Within DFT (PBE), LiMg$_2$Sn$_2$ (I4/mmm, tetragonal) is found to have a net magnetic moment of 0.00 μB/atom.
Within DFT (PBEsol), Sr$_2$Mg$_2$In (Immm, orthorhombic) is found to have a net magnetic moment of 0.00 μB/atom.
double perovskite Cs$_2$KBiCl$_6$ was studied in r2SCAN+rVV10, where its net magnetic moment equals 0.00 μB/atom.
Within r2SCAN meta-GGA, Ba$_2$Pd$_2$Ge (Fdd2, orthorhombic) is found to have a net magnetic moment of 0.00 μB/atom.
Within DFT (PBE), BaAu4 (Cmcm) is found to have a net magnetic moment of 0.00 μB/atom.
BeCrF$_6$ (R-3, rhombohedral) was studied in r2SCAN+U, where its net magnetic moment equals 0.25 μB/atom.
SrCa (Pm-3m) was studied in r2SCAN meta-GGA (remark: the magnetic order is undecided), where its net magnetic moment equals 0.17 μB/atom.
Hg$_3$SnF$_6$ (C2/m, monoclinic) was studied in r2SCAN+rVV10, where its net magnetic moment equals 0.00 μB/atom.
Within r2SCAN meta-GGA, ordered CaSn$_{0.5}$Ge$_{0.5}$Te$_2$ (Cmc2$_1$, orthorhombic) is found to have a net magnetic moment of 0.00 μB/atom.
Li$_3$Cu$_4$Se$_4$ (C2/m, monoclinic) was studied in r2SCAN+rVV10, where its net magnetic moment equals 0.00 μB/atom.
quartz-type BPO$_4$ (P3$_1$21, trigonal) was studied in r2SCAN meta-GGA, where its net magnetic moment equals 0.00 μB/atom.
Within r2SCAN meta-GGA, SnPO$_3$F (Cc, monoclinic) is found to have a net magnetic moment of 0.00 μB/atom.
Within r2SCAN meta-GGA, Sr2P (P-3m1) is found to have a net magnetic moment of 0.00 μB/atom.
Within r2SCAN+rVV10, Si(PO$_4$)(OH) (C2/c, monoclinic) is found to have a net magnetic moment of 0.00 μB/atom.
LiPdAs (F-43m, cubic) was studied in r2SCAN meta-GGA, where its net magnetic moment equals 0.00 μB/atom.
Within optB86b-vdW, Li4ZnN2 (Immm) is found to have a net magnetic moment of 0.00 μB/atom.